Q: What does DFT (PBEsol) give for interstitial H in ZnTe in F-43m (charge -1) (remark: rough, as an atom is too loosely held to be harmonic)?
A: The stretching force constant between H and Te (the 6th nearest Te) is 1.2 eV/Å².